crystal  space group  system  method  remark  result
a single Hf adatom on Ni(111)  -  -  transition-state theory on r2SCAN+rVV10 with RPBE's prefactor  this method missed its lab check on barriers  rate per path of hopping in the easiest direction (25 °C) 1.5e+10 s⁻¹; rate per path of hopping in the easiest direction (100 °C) 3.9e+10 s⁻¹
a-SiO2 (4.1 OH/nm²)  -  reaction O-H* + RuO4 → O-RuO3(OH)* at a full inhibitor layer of butanoic acid (bound by nPrCOOH + OH* → C4H7O2* + H2O; 3.4 per nm²), less one molecule per cell,, 1.45 nm² slab cell, gas phase at 10 Pa  transition-state theory on optB88-vdW//r2SCAN+rVV10  not checked against measurements; one patch of a glass that a learned potential made; the slab has a lower form; with estimated vibrations  log10 of the rate constant of the reaction from the adsorbed state in s⁻¹ (250 °C) 0.9
InSb-I  -  Sn_{In} defect, μi = μi(pure element) for every species  rev-vdW-DF2 with HSE06 band edges  an unsure finite-size correction; not checked against measurements  formation energy with Fermi level in mid gap 0.17 eV; most stable charge with Fermi level in mid gap 1 e
HI adsorbed on Si-terminated NiSi2(111)  -  -  rev-vdW-DF2  some starts fell apart, so it may be short-lived  zero-point energy change on adsorption 0.03 eV; net Bader charge on the adsorbate -0.01 e; work function change on adsorption (one adsorbate per 1.15 nm²) -0.21 eV; highest harmonic wavenumber of the adsorbate 2105 cm-1
Hf substituting for Ga at the 180° domain wall on (21-30) in wurtzite GaN  -  IDB* with kinks 2.5 u.c. apart, migration step = shift of the existing kinks, q = +1, A_wall = 87 Å² per defect  HSE06 on r2SCAN+rVV10 geometries  not checked against measurements; uncorrected for its images' field, which can attract the wall  barrier for the wall to step through the defect (easier direction) 0.798 eV; barrier for the wall to step through the defect (harder direction) 0.803 eV; highest overall climb for the wall to pass the defect (easier direction) 1.252 eV; highest overall climb for the wall to pass the defect (harder direction) 1.278 eV
TiSi  Pnma  0.2 atomic percent excess silicon  r2SCAN + transition-state theory with r2SCAN vibrations  this method missed its lab check on diffusion in compounds; leaves out a mechanism that could be faster; a lower path may exist  Arrhenius activation energy at 300 °C of the net-transport (not tracer) diffusivity of Si (along b) 2.67 eV; log10 of the net-transport (not tracer) diffusivity of Si in cm²/s at 100 °C (along b) -41.7; log10 of the net-transport (not tracer) diffusivity of Si in cm²/s at 300 °C (along b) -29.1; log10 of the net-transport (not tracer) diffusivity of Si in cm²/s at 400 °C (along b) -25.6; prefactor of the net-transport (not tracer) diffusivity of Si (along b) 2e-06 cm²/s; activation volume of the net-transport (not tracer) diffusivity of Si (along b) 1.14 atomic volumes
F-terminated m-ZrO2(-111) (18.0 F nm⁻²)  -  reaction Zr* + 4 F* + HCOOH(g) → Zr vacancy + ZrF3(HCOO)(g) + HF(g) at a top Zr atom (originally bonded to already come out onto the surface, 6.4 Å from its site, and has 6 F), surface: rebuilt, cell area: 1.33 nm²  RPBE//r2SCAN+rVV10  r2SCAN+rVV10 missed its lab check on which materials etch; the surface has many rebuilt forms, and lower ones may exist; the surface is metastable, as it has a lower form  overall reaction energy per atom removed 1.34 eV
electron-impact dissociative attachment of AlOI gas forming AlO and I⁻  -  -  PBE0-D3(BJ)//ωB97X-D3(BJ)  not checked against measurements  thermochemical threshold energy at 0 K -0.03 eV
InGaZnO4 quenched into the amorphous state at 270 K ps⁻¹  -  O atom (bonded to 1 In and 3 Ga; 2.93 Å from the defect) at interstitial H (charge -1; as H on metal; nearest metals Ga at 1.5 Å, Zn at 2.5 Å, In at 2.6 Å, Zn at 2.9 Å and In at 3.3 Å)  LAK on r2SCAN geometries  such values missed their lab check; a learned potential made the glass; usually not the lowest form at this charge  quadrupole coupling C_Q of ¹⁷O 2.12 MHz
gas-phase ion-pair formation e⁻ + LaCp → La⁺ + Cp⁻ + e⁻  -  -  r2SCAN-D4//ωB97X-D3(BJ)  not checked against measurements; a ground state's spin is unsure; an atom's spin-orbit lowering may be too small  thermochemical threshold energy at 0 K 7.82 eV
AlN(10-10), with one NH2 on each top Al and one H on each top N  -  band of the scissor of CH2 bonded to C and N (mixed with the antisymmetric deformation of CH3 bonded to C; antisymmetric deformation of CH3 bonded to N; 3 modes per cell) at the reacting site after the step N-H* + Hf(NEtMe)4 → N-Hf(NEtMe)3* + HNEtMe, 0.9 nm² cell  r2SCAN+rVV10  not checked against measurements; noisy force constants; the product may have lower forms  infrared intensity (per cell, field normal to the surface) 1.4 km/mol
zincblende Si0.5Ge0.5  -  H_{i}-O_{i}, an ordered alloy, charge 0, spin 1/2, about Cs symmetry, nucleus: O with 1 Si at 1.63 Å and 1 Ge at 1.85 Å, part of the defect, 2.6 Å from the atom with the most spin  DD-PBE0 on HSE06 geometries  this charge is never the stable one  isotropic ¹⁷O hyperfine coupling a -75.5 MHz; axial ¹⁷O hyperfine coupling b (A∥ = a + 2b) -2.90 MHz; net spin on the atom (in its Voronoi cell) 0.044 electrons
amorphous 2:1:1 indium-gallium-zinc oxide  -  O atom (bonded to 2 In and 2 Zn; 2.93 Å from the defect) at interstitial H (charge -1; as H on metal; nearest metals In at 1.8 Å, Ga at 2.6 Å, Zn at 2.7 Å, Zn at 2.7 Å and In at 2.7 Å)  r²SCAN  such values missed their lab check; a learned potential made the glass; usually not the lowest form at this charge; includes a lasting rearrangement of the glass  quadrupole coupling C_Q of ¹⁷O 1.21 MHz; field-gradient asymmetry η 0.56
CH3N adsorbed on Mo(321)  -  -  optB88-vdW//rev-vdW-DF2  the same calculation in rev-vdW-DF2 missed its lab check  formation energy (against CH4(g), NH3(g) and H2(g)) -0.58 eV
monolayer GaSe-type AlS on a polar monolayer of CuInP2S6  -  √3×√3 on 1×1 cells, rotated by 30°, the polar layer strained to fit, the polar layer's dipole towards GaSe-type AlS, which lies on its side with the Cu  HSE06 on r2SCAN+rVV10 geometries  not checked against measurements  valence band offset (GaSe-type AlS's edge minus the polar layer's) -0.143 eV; valence band edge of GaSe-type AlS relative to the vacuum below the polar layer -7.253 eV; conduction band offset (GaSe-type AlS's edge minus the polar layer's) -0.176 eV; conduction band edge of GaSe-type AlS relative to the vacuum below the polar layer -4.514 eV
gas-phase dissociative electron attachment e⁻ + GeMe3(CF3) → GeMe3⁻ + CF3  -  -  ωB97M-V//ωB97X-D3(BJ)  not checked against measurements  thermochemical threshold energy at 0 K 2.39 eV
Au/β-Si3N4(0001) (single adatom, clean surface)  -  -  r2SCAN+rVV10  this method missed its lab check on barriers; the surface is metastable, as it has a lower form  hopping diffusion barrier in the easiest direction 1.615 eV
amorphous 1:2:1 indium-gallium-zinc oxide  -  O atom (bonded to 1 In and 2 Ga; to 1 In and 3 Ga without the defect; 3.98 Å from the defect) at an O vacancy holding one H (charge +1; as H on metal; the missing O was bonded to 1 In and 2 Ga; nearest metals Ga at 1.8 Å, In at 1.9 Å, Ga at 2.2 Å, Ga at 3.6 Å and Ga at 3.7 Å)  r²SCAN  not checked against measurements; a learned potential made the glass; includes a lasting rearrangement of the glass; without the cell's charged background, about 0.2 eV higher per unit of positive charge; with the core hole its sign may differ  initial-state O 1s binding-energy shift (relative to its element's mean in the defect-free film) 0.09 eV; initial-state O 1s binding-energy shift (relative to the same atom without the defect) 0.16 eV
monoclinic (P21/c) HfO2 with La on 12.5% of the cation sites and Nb on 12.5% of the cation sites  -  stress-free, one quasi-random Hf24La4Nb4O64 cell  r2SCAN+rVV10  -  effective coordination number of O 3.2; mean bond length of O 2.129 Å
shorted BaTiO3-based FeCAP (P4mm phase, (001) orientation) with Cr(001) electrodes  -  16 cation planes thick, ending in TiO2 below and BaO above, bcc Cr strained to fit the film, single domain, polarized away from the top interface  spin-polarized r2SCAN+rVV10 on geometries relaxed without spin  the same calculation in HSE06 missed its lab check; an interface reacted; carriers spilled into the film in r2SCAN+rVV10, so barriers and fields reflect a pinned band edge, not the interface  electron barrier (interface that the polarization points away from) -0.43 eV; electron barrier (interface that the polarization points toward) 0.02 eV; hole barrier (interface that the polarization points away from) 2.67 eV; hole barrier (interface that the polarization points toward) 2.22 eV
Si-terminated C54 TiSi2(010) with a flat, clean surface  -  cut with its top layer 0.62 Å above the next (Si) layer, primitive surface cell, with a the shortest axis and c the longest  r²SCAN  not checked against measurements  fraction of electrons reflected into another band 0.16
wurtzite GaN with 16.7% Sc on the cation sublattice  -  (0001) film, 0% biaxial strain, one Ga40Sc8N48 SQS, single-domain  LDA  not checked against measurements  piezoelectric constant e33 1.24 C/m²; piezoelectric constant e31 -0.52 C/m²; piezoelectric constant e15 -0.31 C/m²; piezoelectric constant e31,f of a clamped film -1.00 C/m²
P42/nmc-phase ZrO2 whose cation sites are 6.25% Sr and whose O sites are 3.12% vacant, the vacancies compensating the dopant  -  on a (001) polar-phase template at -2% epitaxial strain, in its own energetically favored orientation, one Zr30Sr2O62 quasirandom configuration  r2SCAN+rVV10  -  density 6.087 g/cm³; effective polar phonon frequency 233 cm-1
4H-SiC  P63mc  Pt_{Si} defect, 4H structure, h site of the Si sublattice, defect charge +2, scattering by free carriers omitted, mean over directions  HSE06 (partly with r2SCAN force constants) + T-matrix and Boltzmann transport  the same calculation in r2SCAN missed its lab check on dopants that give free carriers; the defect's scattering is probably a little low; from a small supercell, whose images affect the defect strongly  lattice thermal conductivity at 300 K (1e17 defects/cm³) 465 W/(m K); lattice thermal conductivity at 300 K (1e18 defects/cm³) 429 W/(m K); lattice thermal conductivity at 300 K (1e19 defects/cm³) 318 W/(m K); lattice thermal conductivity at 300 K (1e20 defects/cm³) 141 W/(m K)
cubic In2O3  -  Va_{O} defect, charge-state-specific ground-state geometry  HSE  not checked against measurements  lowest principal value of the elastic dipole (positive if it expands the crystal) (charge +2, Fermi level at the valence band top) 1.7 eV; middle principal value of the elastic dipole (positive if it expands the crystal) (charge +2, Fermi level at the valence band top) 4.7 eV; highest principal value of the elastic dipole (positive if it expands the crystal) (charge +2, Fermi level at the valence band top) 6.2 eV
RuCl2(CO)2 + Si2H6 → Ru(SiH3)2Cl2(CO)2 (gas phase, oxidative addition)  -  -  ωB97M-V//ωB97X-D3(BJ)  this method missed its lab check on transition metals' reaction enthalpies; a species has a lower, rearranged form; the path may end in a higher isomer of the product; a species is a high-lying triplet, not what would really form  reaction enthalpy at 298 K 18.1 kJ/mol; Gibbs energy of reaction at 100 °C and 1 bar 71.1 kJ/mol; Gibbs energy of reaction at 200 °C and 1 bar 86.3 kJ/mol; Gibbs energy of reaction at 300 °C and 1 bar 101.3 kJ/mol; Gibbs energy of reaction at 400 °C and 1 bar 116.3 kJ/mol
P42/nmc-phase HfO2 whose cation sites are 6.25% Dy and whose O sites are 1.56% vacant, the vacancies compensating the dopant  -  zero pressure, one Hf30Dy2O63 SQS  r²SCAN  not checked against measurements; the tetragonal cell has distorted in this method  shortest edge of the pseudocubic cell 5.095 Å; middle edge of the pseudocubic cell 5.101 Å; longest edge of the pseudocubic cell 5.208 Å
bare TiN(100) versus amorphous Si3N4 with 4.3 NH2 and 4.3 NH per nm²  -  initial uptake of bis(ethylcyclopentadienyl)ruthenium after the inhibitor 1,2,4-triazole (100 Pa; a layer with a one-molecule gap in each cell wherever it stays), precursor at 10 Pa  transition-state theory on r2SCAN+rVV10 (no better than guessing on published processes)  this method missed its lab check on sticking probabilities; first steps on ideal surfaces, not a film's selectivity; one patch of a glass that a learned potential made; the slab has a lower form; this approach missed its lab check on selectivity; uptake on Si3N4 is rough; uptake on TiN(100) may be too low  log10 of the uptake rate on TiN(100) over that on Si3N4 (150 °C) -36.2; log10 of the uptake rate on TiN(100) over that on Si3N4 (250 °C) -29.2; log10 of the uptake rate on TiN(100) over that on Si3N4 (350 °C) -24.4
ZnO (hexagonal, P63mc) with 6.25% Zr occupancy on the Zn site (2.6×10²¹ cm⁻³)  -  periodically repeated neutral dopants, lattice constants fixed at the undoped r2SCAN values, no SOC  LAK on r2SCAN geometries  not checked against measurements  Fermi level above the conduction band edge (undoped host with as many electrons in rigid bands) 2.376 eV; density of states at the Fermi level (undoped host with as many electrons in rigid bands) 5e+21 per eV per cm³
Al3Zr  I4/mmm  Zr_{Al} defect, Al 4e site, D0_23 structure  PBEsol + defect scattering theory  not checked against measurements  residual resistivity in the dilute limit (averaged over directions) 28.6 μΩ cm per at.%
Zn-O bond-breaking reaction between H3PO4 and Zn(OH)(H2O)2-OZn(OH)(H2O)2 in water (model cluster for oxides of In, Ga, Zn or Sn, including IGZO and ITO)  -  plus 3 explicit H2O, etchant conc. 1 M, route beginning with attachment of the incoming group to the metal  ωB97M-V/C-PCM//B3LYP-D4  this method missed its lab check; the metal has fewer neighbors than in many solids, so may react far more easily than its film; the metal may hold too few waters; ωB97M-V's barriers on metals are below measured ones; forms with a further bridge, which can be much lower, were left out  Gibbs energy barrier at 25 °C (largest rise from the reactants or any minimum reached first) 38.7 kJ/mol; log10 of the Eyring rate per bond in s⁻¹ (25 °C, 1 mol/L of etchant) 6.0
gas-phase ion-pair formation e⁻ + InMe(NH2)2 → In(NH2)2⁺ + CH3⁻ + e⁻  -  -  CCSD(T)//ωB97X-D3(BJ)  not checked against measurements  thermochemical threshold energy at 0 K 9.39 eV